{"compound": "CsMgBr3", "space_group": "P63/mmc", "method": "revPBE+D3(BJ)", "calculated smallest valence-to-conduction band gap at the same k-point [eV]": 4.191}
{"compound": "tetragonal BaCaSn2O6", "space_group": "P4/mmm", "system": "in the unit cell of BaPbSn2O6", "method": "r2SCAN meta-GGA", "calculated smallest valence-to-conduction band gap at the same k-point [eV]": 1.948}
{"compound": "rhombohedral ordered CdS0.5Se0.5", "space_group": "R3m", "system": "+0.5% biaxial strain parallel to (0001)", "method": "HSE06@PBE", "calculated smallest valence-to-conduction band gap at the same k-point [eV]": 1.525}
{"compound": "trigonal YScInN3", "space_group": "P3m1", "method": "PBE0", "calculated smallest valence-to-conduction band gap at the same k-point [eV]": 3.917}
{"compound": "Mo2S3Se", "space_group": "P3m1", "system": "+3.6% uniaxial strain along [11-20]", "method": "LDA (VWN)", "calculated smallest valence-to-conduction band gap at the same k-point [eV]": 1.163}
{"compound": "monoclinic In6GaAlN8", "space_group": "Pm", "system": "at 9 gigapascals", "method": "HSE06@PBE", "calculated smallest valence-to-conduction band gap at the same k-point [eV]": 1.136}
{"compound": "rhombohedral CdSnSTe", "space_group": "R3m", "method": "GGA-PBEsol", "calculated smallest valence-to-conduction band gap at the same k-point [eV]": 1.210}
{"compound": "rhombohedral ordered Sc0.8In0.2N", "space_group": "R-3m", "method": "BLYP", "calculated smallest valence-to-conduction band gap at the same k-point [eV]": 1.528}